DFT results

6-atom Co cluster on CH3-covered Si(111) with full coverage of one CH3 on each top-layer Si atom, unreacted with the surface / rev-vdW-DF2 (remark: the same calculation in r2SCAN+rVV10 missed its lab check; may include a change of the surface itself; an atom lies within the surface; the lowest form lies wholly beneath the top layer; a larger cell may hold a lower, longer shape; the flat form isn't level) / energy difference between heaped or upright and flat-lying structures (former minus latter): -0.49 eV
Mg_4 cluster adsorbed on Ru(0001), unreacted with the surface / PBEsol (remark: the same calculation in r2SCAN+rVV10 missed its lab check) / energy difference between heaped or upright and flat-lying structures (former minus latter): 1.59 eV
2-atom gold cluster supported on β-Si3N4(10-10) bearing 4.5 NH2 and 4.5 NH per square nanometre, unreacted with the surface / HSE06+D3(BJ)//r2SCAN+rVV10 (remark: the same calculation in r2SCAN+rVV10 missed its lab check; may include a change of the surface itself) / energy difference between heaped or upright and flat-lying structures (former minus latter): 0.68 eV
Bi_4 cluster adsorbed on Pt(111), unreacted with the surface / r2SCAN+rVV10 (remark: this method missed its lab check; the program warned about an electronic state) / energy difference between heaped or upright and flat-lying structures (former minus latter): 3.22 eV
cluster of 4 Mg atoms on a 1L h-BN sheet, unreacted with the surface / PBEsol (remark: the same calculation in r2SCAN+rVV10 missed its lab check; a larger cell may hold a lower, longer shape) / energy difference between heaped or upright and flat-lying structures (former minus latter): -0.67 eV
adsorbed iron cluster of 6 atoms on clean RuAl(110), unreacted with the surface / r2SCAN+rVV10 (remark: this method missed its lab check; the program warned about an electronic state; the slab's magnetism may be an artefact; its magnetic state differs between methods) / energy difference between heaped or upright and flat-lying structures (former minus latter): 0.96 eV
adsorbed antimony cluster of 6 atoms on single-layer MoTe2, unreacted with the surface / HSE06+D3(BJ)//r2SCAN+rVV10 (remark: the same calculation in r2SCAN+rVV10 missed its lab check; the flat form isn't level) / energy difference between heaped or upright and flat-lying structures (former minus latter): -1.72 eV
a 4-atom Mn cluster on bare CoSi2(111), ending in a Si-Co-Si trilayer, unreacted with the surface / RPBE (remark: the same calculation in r2SCAN+rVV10 missed its lab check; the flat form isn't level) / energy difference between heaped or upright and flat-lying structures (former minus latter): 3.63 eV
Mg_2 cluster on the clean W-terminated WC(0001) surface, unreacted with the surface / r2SCAN+rVV10 (remark: this method missed its lab check; the heaped form may be barely stable, or a saddle) / energy difference between heaped or upright and flat-lying structures (former minus latter): 1.54 eV
Fe_4 on α-cristobalite SiO2(101) with 4.9 F/nm², unreacted with the surface / r2SCAN+rVV10 (remark: this method missed its lab check; rests on an intact structure that is metastable against reacting with the surface) / energy difference between heaped or upright and flat-lying structures (former minus latter): -1.06 eV
Ta_5 cluster adsorbed on Rh(111), unreacted with the surface / r2SCAN+rVV10 (remark: this method missed its lab check; the program warned about an electronic state; the slab's magnetism may be an artefact) / energy difference between heaped or upright and flat-lying structures (former minus latter): 1.10 eV
Zn_6 on OH-covered monoclinic HfO2(-111) (terminal OH: 2.3 nm⁻², bridging OH: 2.3 nm⁻²), unreacted with the surface / PBEsol (remark: the same calculation in r2SCAN+rVV10 missed its lab check; the flat form may be barely stable, or a saddle; the flat form isn't level) / energy difference between heaped or upright and flat-lying structures (former minus latter): -0.47 eV
a 6-atom W cluster on bare monoclinic WO3(001), unreacted with the surface / r2SCAN+rVV10 (remark: this method missed its lab check; rests on an intact structure that is metastable against reacting with the surface; the flat form isn't level) / energy difference between heaped or upright and flat-lying structures (former minus latter): -2.38 eV
adsorbed platinum cluster of 2 atoms on single-layer MoSe2, unreacted with the surface / rev-vdW-DF2 (remark: the same calculation in r2SCAN+rVV10 missed its lab check; the flat form isn't level) / energy difference between heaped or upright and flat-lying structures (former minus latter): 0.35 eV
cluster of 4 zinc atoms on an octahedrally coordinated (1T) HfS2 monolayer, unreacted with the surface / r2SCAN+rVV10 (remark: this method missed its lab check) / energy difference between heaped or upright and flat-lying structures (former minus latter): 0.49 eV
adsorbed manganese cluster of 2 atoms on clean GaAs(110), unreacted with the surface / rev-vdW-DF2 (remark: the same calculation in r2SCAN+rVV10 missed its lab check; an atom lies within the surface; the heaped form may be barely stable, or a saddle) / energy difference between heaped or upright and flat-lying structures (former minus latter): -0.38 eV